Computed values

With r2SCAN+rVV10, we obtain for the reaction HCl(g) → Cl* + H* (dissociative adsorption) at the two atoms of one dimer (bare As and bare As) on clean InAs(001)(2×4)-β2 (dimer of the uppermost layer, lateral cell area of 2.96 nm²) a new Cl-As bond length in the product of 2.40 angstrom and a new H-As bond length in the product of 1.51 angstrom.